r2SCAN+SOC predicts that Ti$_2$Sn (P6$_3$/mmc) has an average DOS within approximately ±0.4 eV of the Fermi level of 0.774 states/eV per atom.